Calculated properties

Crystal	Symmetry	System	Theory	Result
Y3Pd2	P4/mbm	-	r2SCAN	unit cell dimension a 7.733 Å; lattice parameter c 4.031 Å; density 6.608 g/cm³; average nearest-neighbor distance ⟨dNN⟩ 2.970 Å; shortest interatomic distance d_min 2.913 Å
GeO2	Ima2	Sn substituting for Ge, 8.33% Sn	HSE06	unit cell dimension a 10.92 Å; cell length b 8.559 Å; lattice parameter c 5.211 Å; average distance from the impurity site to the 4 nearest atoms 1.925 Å; volumetric strain based on volume per atom 2.644 %
ordered Cd0.2Zn0.8S0.4Te0.6	R3m, No. 160	-	HSE06	unit cell dimension a 4.216 Å; lattice parameter c 51.49 Å; density 5.160 g/cm³; average nearest-neighbor distance ⟨dNN⟩ 2.492 Å; shortest interatomic distance d_min 2.338 Å
Mn1 Pd4 Ti3	P4/mmm, No. 123	-	PBEsol	unit cell dimension a 3.086 Å; lattice parameter c 12.10 Å; density 8.996 g/cm³; average nearest-neighbor distance ⟨dNN⟩ 2.605 Å; shortest interatomic distance d_min 2.601 Å
RhAl2	P-62m	Pd substituting for Rh (site 1 of 2), 5.56% Pd	r2SCAN	unit cell dimension a 7.112 Å; lattice parameter c 2.936 Å; average distance from the impurity site to the 11 nearest atoms 2.652 Å; volumetric strain based on volume per atom 0.246 %
N1 Nb1 O2 Sr1	P4mm, No. 99	lanthanum incorporated on the strontium sublattice, 1 in 8	r2SCAN	unit cell dimension a 3.955 Å; lattice parameter c 4.439 Å; average distance from the impurity site to the 8 nearest atoms 2.654 Å; volumetric strain based on volume per atom -1.101 %
Au8 Pd3	C2/m, No. 12	silver incorporated on the gold sublattice (site 3 of 4), 1 in 24	r2SCAN	unit cell dimension a 9.043 Å; cell length b 4.097 Å; lattice parameter c 10.29 Å; average distance from the impurity site to the 12 nearest atoms 2.865 Å; volumetric strain based on volume per atom -0.045 %
Cu7 Rh3	C2/m, No. 12	-	r2SCAN	unit cell dimension a 13.19 Å; cell length b 3.668 Å; lattice parameter c 5.175 Å; density 10.20 g/cm³; average nearest-neighbor distance ⟨dNN⟩ 2.563 Å; conventional-cell β 101.5 °
Pt8 Ru1	I4/mmm, No. 139	-	r2SCAN	unit cell dimension a 8.346 Å; lattice parameter c 3.900 Å
As1 Bi1 Pd1	P213, No. 198	-	r2SCAN	unit cell dimension a 6.405 Å; density 9.868 g/cm³; average nearest-neighbor distance ⟨dNN⟩ 2.622 Å; shortest interatomic distance d_min 2.553 Å
In3Al3PAs5	R3	Si substituting for Al (site 3 of 3), 1 in 6	r2SCAN	unit cell dimension a 7.167 Å; lattice parameter c 20.32 Å; average distance from the impurity site to the 4 nearest atoms 2.455 Å; volumetric strain based on volume per atom -0.044 %
Ca6 Ga1 Mg1	C2/m, No. 12	aluminum incorporated on the gallium sublattice, 1 in 4	PBEsol	unit cell dimension a 7.574 Å; cell length b 7.578 Å; lattice parameter c 10.06 Å; average distance from the impurity site to the 8 nearest atoms 3.291 Å; volumetric strain based on volume per atom 0.306 %